Computed values

Calculations on Al2Li3 (R-3m) (+1% biaxial strain in the (0001) plane) with DFT (PBE) yield a density of states within about 0.2 eV of the Fermi level of 0.200 states/eV per atom, an energy relative to the unstrained cell of 1.364 meV/atom and a mean in-plane stress, positive in tension of 1.290 GPa.